Computed values

With PBE0, we obtain for CuGaHfO6Ti (space group R3, rhombohedral) (same cell size and shape as CuAlHfTiO6) a computed electronic band gap of 3.15 eV.

As measured, unstrained TeZn (zincblende, F-43m) has a static permittivity of 10.1 (single crystal, clamped). With GGA-PBEsol, we obtain for hexagonal TeZn (space group P63mc, hexagonal) (+3% (0001) biaxial strain) (remark: doubtful) a static dielectric constant ε0 of 11.8.